First-principles data

crystal	symmetry	system	functional	result
ordered RuGe0.2Si0.8	R-3m	Al substitutional on Si (8-fold site), 25% Al	WC	DOS within ~0.4 eV of EF 0.208 states/eV per atom
Hf3Zr2N5	C2/m	O substituting for N (next to 6 Hf), 1 in 15	revPBE	DOS within ~0.4 eV of EF 0.315 states/eV per atom
Si2CGe	Pmc21	-	GFN1-xTB (tight binding)	DOS within ~0.4 eV of EF 0.036 states/eV per atom
HfZr2W3N6	P3	-	DFT-PBE	DOS within ~0.4 eV of EF 0.166 states/eV per atom; enthalpy of mixing ΔH_mix from the P-6 end members HfWN2 and ZrWN2 -0.198 meV atom⁻¹
MnP-type PtGe	Pnma	-	WC	DOS within ~0.4 eV of EF 0.271 states/eV per atom
Ca2Si3C	R32	neutral vacant Ca site (next to 2 C, 6 Ca and 12 Si), 24-atom cell	DFT-PBE	DOS within ~0.4 eV of EF 0.295 states/eV per atom
dhcp Al	P63/mmc	-	DFT-PBEsol	DOS within ~0.4 eV of EF 0.386 states/eV per atom
Sc2Ta2GaAs	F222	neutral vacant As site, 36-atom cell	r2SCAN+D3(BJ)	DOS within ~0.4 eV of EF 0.481 states/eV per atom